First-principles data

When InN (space group P63mc) is calculated with DFT-HSE06, the theoretical band gap Eg with spin–orbit coupling (SOC) is 0.69 eV. When InN (phase not stated) is measured, the band gap is 0.7 eV (298 K, low doping, approximate). We ran r2SCAN+rVV10 on AgInSe2 (space group I-42d) and found that its theoretical band gap Eg with spin–orbit coupling (SOC) is 0.32 eV. When AgInSe2 (I-42d) is measured, the band gap is 1.24 eV (chalcopyrite). We ran dielectric-dependent hybrid r2SCAN on PbTe (space group Fm-3m) and found that its theoretical band gap Eg with spin–orbit coupling (SOC) is 0.43 eV. Measurements on it find a band gap of 0.3 eV (298 K). When tetragonal copper indium selenide (CuInSe2) (space group I-42d, #122) is calculated with dielectric-dependent hybrid r2SCAN, the theoretical band gap Eg with spin–orbit coupling (SOC) is 0.80 eV. As measured, it has a band gap of 1.04 eV (chalcopyrite, 300 K).